Task: estimate the v2-sregTM result for the (100) surface of Pd8SbP2 (C2/m) (10.6 Å film) (remark: doubtful).
Answer: density of states within about 0.2 eV of the Fermi energy 0.397 states/eV per atom

Task: estimate the HSE result for a (010)-oriented surface of Hf2CuGe (P2_1/m, no. 11) (5.6 Å thick film) (remark: doubtful: it includes the strain energy of another functional's geometry).
Answer: surface energy 1.98 J/m²

Task: estimate the r²SCAN result for Li substituting for Ag in Ag4In (I4/m) (25% Li).
Answer: density of states within about 0.4 eV of the Fermi energy 0.263 states/eV per atom

Task: estimate the MACE-MPA-0 (machine-learned potential) result for a bismuth-for-germanium substitution (Bi_Ge) in Pd2Ge (I4/mmm, no. 139) (substitution level 1/8) (remark: doubtful: it relaxed to a cell whose proportions differ from the given one's by over 8%).
Answer: ΔE_sub 1.36 eV

Q: What does GGA-PBEsol give for Mo3N2 (R-3m)?
A: The density of states within about 0.2 eV of the Fermi energy is 0.541 states/eV per atom, the shear modulus (VRH average) is 160.2 GPa, the VRH-averaged elastic modulus E is 416.6 GPa, the elastic stiffness coefficient c11 is 558.8 GPa, the elastic stiffness coefficient c12 is 246.0 GPa and the elastic stiffness coefficient c13 is 205.9 GPa.

Q: What does r²SCAN give for a neutral germanium-on-silicon antisite defect (Ge_Si) (next to 1 Ge and 3 Sn) in Sn5Ge3Si6 (P1, no. 1) (28 atoms per supercell)?
A: The mean radial displacement of the defect's first coordination shell (positive outward) is 0.036 Å and the maximum displacement of a host atom from its unrelaxed position is 0.042 Å.

Q: What does r²SCAN give for a (11-20)-oriented surface of ordered InP0.5As0.5 (P-6m2, no. 187) (5.8 Å thick film)?
A: The WF is 5.24 eV.

Task: estimate the r2SCAN+D3(BJ)-ATM result for a neutral gold vacancy (V_Au) (site 3 of 4) in PdAu7Ag4 (P-1, no. 2) (24-atom simulation cell, with respect to the elemental phases) (remark: doubtful: it includes the strain energy of another functional's geometry).
Answer: energy of formation 0.99 eV

Task: estimate the TM result for a zirconium-for-cadmium substitution (Zr_Cd) in cadmium telluride (CdTe) (substitution level 1/16) (remark: doubtful: it includes the strain energy of another functional's geometry).
Answer: ΔE_sub 0.98 eV

Task: estimate the HISS result for a (001)-cut slab of YPt4Ge (around 14 Å in thickness, indices relative to the ordered structure's axes).
Answer: WF 3.92 eV

Task: estimate the DFT-LDA result for a selenium-for-gallium substitution (Se_Ga) in hexagonal YGaO3 (P6_3cm, no. 185) (substitution level 1/6).
Answer: M_tot per cell 0.970 μ_B

Task: estimate the GGA-PBEsol result for BaMg2Bi2 (I4/mmm).
Answer: calculated energy separation between the highest filled and lowest empty states 0.000 eV

Task: estimate the r²SCAN result for Fe6CoNi (P4/mmm, no. 123).
Answer: calculated energy band gap 0.00 eV

Task: estimate the GGA-PBEsol result for a sulfur-for-selenium substitution (S_Se) in MgCd3SeTe3 (Amm2, no. 38) (substitution level 1/4).
Answer: ΔE_sub -0.01 eV

Q: What does GGA-PBEsol give for Mn3Rh2Pt (P-3m1, no. 164)?
A: The density of states within about 0.4 eV of the Fermi energy is 0.637 states/eV per atom, the spin polarization around the Fermi energy is 53.27 %, the shear modulus (VRH average) is 89.27 GPa, the VRH-averaged elastic modulus E is 233.2 GPa, the elastic stiffness coefficient c11 is 332.9 GPa and the elastic stiffness coefficient c12 is 143.1 GPa.

Task: estimate the BEEF-vdW result for La2WN4 (Fddd, no. 70) (remark: doubtful).
Answer: hole effective mass m_h* harmonically averaged over directions 1.460 m_e

Q: What does HLE16 give for the (010) surface of In4GaPAs4 (Cm) (6.3 Å film)?
A: The ionization potential is 6.23 eV.

Task: estimate the HISS result for a (100)-oriented surface of SrPdZnGa2 (I-4m2, no. 119) (4.4 Å thick film).
Answer: calculated energy band gap 0.00 eV

Q: What does r²SCAN give for the (110) surface of Mn2CoAl (P4mm) (8.0 Å film)?
A: The WF is 4.48 eV.

Q: What does rev-vdW-DF2 give for a neutral titanium vacancy (V_Ti) in Zr2TiGe2 (P4/mbm, no. 127) (30 atoms per supercell)?
A: The density of states within about 0.4 eV of the Fermi energy is 0.786 states/eV per atom.

Task: estimate the r2SCAN+SOC result for a (001)-oriented surface of MoRh2 (Pnma, no. 62) (4.1 Å thick film).
Answer: density of states within about 0.2 eV of the Fermi energy 0.959 states/eV per atom

Task: estimate the r2SCAN+D3(BJ)+SOC result for Cu substituting for Pd (site 4 of 4) in Y3Pd8Au (Cm) (1 in 24) (remark: doubtful: the cells may differ in a second way, such as a distortion that only some of them made, so their differences needn't come from the stated change).
Answer: density of states within about 0.4 eV of the Fermi energy 0.415 states/eV per atom

Task: estimate the PET-OMat-S (machine-learned potential) result for an arsenic-for-gallium substitution (As_Ga) in IGZO (InGaZnO4) (R3m, no. 160) (substitution level 1/4).
Answer: ΔE_sub 3.15 eV

Task: estimate the DFT-LDA result for a neutral aluminum vacancy (V_Al) in YSc2AlN4 (R-3m, no. 166) (32 atoms per supercell) (remark: doubtful: the moment doesn't fit the electron count, so bands are partly filled on this k-mesh).
Answer: M_tot per cell 1.208 μ_B and largest atomic spin magnetic moment 0.110 μ_B

Q: What does TM give for a (010)-oriented surface of CsRbPdSe2 (Imm2, no. 44) (11.4 Å thick film)?
A: The electron affinity (EA) is 3.49 eV.

Task: estimate the SevenNet-0 (machine-learned potential) result for a (11-20)-oriented surface of Co6PdNi (P3m1, no. 156) (6.3 Å thick film).
Answer: surface energy 2.04 J/m²

Task: estimate the HSE12s result for the (100) surface of Ca3N2 (C2/m) (19.4 Å film).
Answer: electron affinity (EA) 1.69 eV

Q: What does r2SCAN+rVV10 give for a phosphorus-for-selenium substitution (P_Se) (site 1 of 3) in PdSe6Cl2 (P2_1/c, no. 14) (substitution level 1/24)?
A: The M_tot per cell is 1 μ_B and the largest atomic spin magnetic moment is 0.382 μ_B.

Task: estimate the HISS result for a (10-10)-oriented surface of LaRuIn (P-62m, no. 189) (19.3 Å thick film).
Answer: WF 2.60 eV

Q: What does HSE give for a (101)-oriented surface of CeNiSb2 (P4/nmm, no. 129) (11.8 Å thick film)?
A: The calculated energy band gap is 0.00 eV.

Q: What does MACE-MPA-0 (machine-learned potential) give for a tin-for-aluminum substitution (Sn_Al) (site 3 of 3) in Al6As5Sb (P-4m2, no. 115) (substitution level 1/12)?
A: The ΔE_sub is 0.83 eV.

Q: What does GGA-PBEsol give for ZrCo2P2 (P-3m1, no. 164)?
A: The density of states within about 0.2 eV of the Fermi energy is 0.829 states/eV per atom, the shear modulus (VRH average) is 86.52 GPa, the VRH-averaged elastic modulus E is 225.7 GPa, the elastic stiffness coefficient c11 is 296.1 GPa, the elastic stiffness coefficient c12 is 139.7 GPa and the elastic stiffness coefficient c13 is 140.3 GPa.